formula	space group	theory	electronic DOS in a window of about ±0.4 eV centered on the Fermi energy [states/eV per atom]
NbTaCu₂Al₄	No. 5	BEEF-vdW	0.695